Computed values

Compound & Space group & System & Theory & Remark & Result \\
\hline
PdCo$_{4}$Sc$_{5}$ & P4/mmm & (101) surface, 9.1 Å thin film & BEEF-vdW & - & near-Fermi-level density of states (DOS, window half-width ≈ 0.2 eV) 0.851 states/eV per atom \\
NiMgSi & P4/nmm & (100) surface, 7.7 Å thin film & MVS & - & near-Fermi-level density of states (DOS, window half-width ≈ 0.2 eV) 0.478 states/eV per atom \\
TaWN2 & P3m1 & (11-20) surface, 6.0 Å film & DFT (PBEsol) & doubtful: the cells may differ in a second way, such as a distortion that only some of them made, so their differences needn't come from the stated change & near-Fermi-level density of states (DOS, window half-width ≈ 0.2 eV) 0.439 states/eV per atom \\
ReO$_{3}$ & P6/mmm & - & hybrid DFT (HSE06) & - & near-Fermi-level density of states (DOS, window half-width ≈ 0.2 eV) 0.161 states/eV per atom; ⟨v$_{F}$⟩ 8.923 10⁵ m/s \\
rhombohedral Ni$_{3}$Se$_{2}$ & R32 & (10$\bar{1}$0) surface, 10.3 Å thin film & DFT (LDA) & - & near-Fermi-level density of states (DOS, window half-width ≈ 0.2 eV) 0.668 states/eV per atom \\
AlNi$_{5}$Se$_{2}$ & I4/mmm & two-dimensional (2D) nanosheet, layer count 3 & r2SCAN+D3(BJ) & - & near-Fermi-level density of states (DOS, window half-width ≈ 0.2 eV) 0.456 states/eV per atom \\
AuPtLaSi$_{2}$ & P4/nmm & - & AM05 & - & near-Fermi-level density of states (DOS, window half-width ≈ 0.2 eV) 0.315 states/eV per atom \\
Al$_{6}$NiRu$_{3}$ & Amm2 & (010) surface, 8.6 Å thin film & DFT (r2SCAN) & - & near-Fermi-level density of states (DOS, window half-width ≈ 0.2 eV) 0.455 states/eV per atom \\
CuPtLa$_{2}$Mg$_{4}$ & Amm2 & (010) surface, 8.7 Å thin film & r2SCAN+SOC & doubtful & near-Fermi-level density of states (DOS, window half-width ≈ 0.2 eV) 0.649 states/eV per atom \\
NiRh$_{4}$ & R$\bar{3}$m & (10$\bar{1}$1) surface, 9.2 Å thin film & DFT (PBEsol) & - & near-Fermi-level density of states (DOS, window half-width ≈ 0.2 eV) 1.665 states/eV per atom; spin polarization near the Fermi level -9.19 %; maximum local spin moment 0.577 μ_B \\
CoPd2 & Immm & - & AM05 & - & near-Fermi-level density of states (DOS, window half-width ≈ 0.2 eV) 1.035 states/eV per atom; ⟨v$_{F}$⟩ 3.020 10⁵ m/s; spin polarization near the Fermi level -74.18 %; maximum local spin moment 2.037 μ_B \\
TiTaAl2C4 & C2/m & (010) surface, 7.7 Å film & DFT (LDA) & - & near-Fermi-level density of states (DOS, window half-width ≈ 0.2 eV) 0.342 states/eV per atom \\
ZnRhSr & - & thin film exposing the (100) face, film thickness ~9 Å, plane indexed on the ordered lattice, Ru replacing the outermost Rh atoms & DFT (PBEsol) & - & near-Fermi-level density of states (DOS, window half-width ≈ 0.2 eV) 0.740 states/eV per atom; spin polarization near the Fermi level -5.31 %; maximum local spin moment 0.437 μ_B \\
V4MnAl & P4/mmm & (110) surface, 6.3 Å film & r2SCAN+rVV10 & doubtful & near-Fermi-level density of states (DOS, window half-width ≈ 0.2 eV) 0.723 states/eV per atom; spin polarization near the Fermi level 29.97 %; maximum local spin moment 3.350 μ_B \\
BiSb$_{2}$Te$_{4}$ & R$\bar{3}$m & two-dimensional (2D) nanosheet, 1-layer & r2SCAN+D3(BJ) & doubtful & near-Fermi-level density of states (DOS, window half-width ≈ 0.2 eV) 0.538 states/eV per atom \\
MgPtPdGe & F-43m & (110) surface, 4.4 Å film & MS-B86bl & - & near-Fermi-level density of states (DOS, window half-width ≈ 0.2 eV) 0.579 states/eV per atom \\
Pd$_{2}$PtY$_{3}$Mg$_{3}$ & P$\bar{6}$2m & (10$\bar{1}$0) surface, 12.6 Å thin film & DFT (r2SCAN) & - & near-Fermi-level density of states (DOS, window half-width ≈ 0.2 eV) 0.795 states/eV per atom \\
Ta5Co & C2/m & - & N12 & - & near-Fermi-level density of states (DOS, window half-width ≈ 0.2 eV) 0.733 states/eV per atom \\
Ru$_{2}$MnTa$_{3}$ & P4/mmm & (110) surface, 8.6 Å thin film & DFT (PBEsol) & - & near-Fermi-level density of states (DOS, window half-width ≈ 0.2 eV) 0.854 states/eV per atom \\
Y2AsSb & P63/mmc & (11-20) surface, 10.4 Å film & vdW-DF-cx & - & near-Fermi-level density of states (DOS, window half-width ≈ 0.2 eV) 0.318 states/eV per atom \\
ZnFe$_{5}$ & Cmmm & - & MS-PBEl & - & near-Fermi-level density of states (DOS, window half-width ≈ 0.2 eV) 0.602 states/eV per atom; spin polarization near the Fermi level 13.58 %; maximum local spin moment 2.521 μ_B \\
Mo$_{3}$Ti & Fm$\bar{3}$m & (110) surface, 6.6 Å thin film & DFT (r2SCAN) & - & near-Fermi-level density of states (DOS, window half-width ≈ 0.2 eV) 1.112 states/eV per atom \\
RhMgSr$_{2}$O$_{6}$ & I4/m & - & DFT (r2SCAN) & not the ground state & near-Fermi-level density of states (DOS, window half-width ≈ 0.2 eV) 0.139 states/eV per atom; spin polarization near the Fermi level -61.96 %; maximum local spin moment 1.345 μ_B \\
MoPt3 & Pmmm & (110) surface, 6.8 Å film & r2SCAN+SOC & - & near-Fermi-level density of states (DOS, window half-width ≈ 0.2 eV) 0.841 states/eV per atom \\